r²SCAN gives Ti$_{12}$PdIn$_{3}$ (P4/mmm, tetragonal) a Curie-Weiss temperature θ$_{CW}$ of 350 K.
r2SCAN + SOC gives CsCdIBr2 (P21/m) a r2SCAN E$_{g}$ w/ SOC of 3.17 eV.
r²SCAN predicts that Na$_{3}$AlH$_{6}$ (P2$_{1}$/c, monoclinic) has an energy offset between the first and second valence bands of 0.29 eV.
r²SCAN gives Eu$_{2}$B$_{5}$O$_{9}$(OH)·H$_{2}$O (P1, triclinic) a μ$_{0M}$ of 0.79 T.
HSE gives Y$_{3}$BiO$_{7}$ (P$\bar{1}$, triclinic) a calculated lowest direct bandgap of 3.16 eV, a calculated E$_{g}$ (with SOC) of 3.09 eV and a calculated min. direct gap (incl. SOC) of 3.20 eV.
r2SCAN + SOC predicts that CaCo4Zn8 (I4/mmm) has a m$_{orb}$(Co) for M ∥ c of 0.060 μB and an orbital magnetic moment of cobalt with spins along the a axis of 0.069 μB.
r2SCAN shifted to the HSE06 gap predicts that BaCoN$_{3}$ (C2/m, monoclinic) has a b-axis refractive index at 589 nm of 2.14, a refractive index at 589 nm for light polarized at 22° to a of 3.08 and a n(589 nm) at 33° from c of 3.76.
r²SCAN gives Na$_{2}$UO$_{2}$Se$_{2}$ (C2/m, monoclinic) a first-neighbor distance r(U–O) of 1.84 Å, a first-neighbor distance r(Na–O) of 2.47 Å and a first-neighbor distance r(U–Se) of 2.82 Å.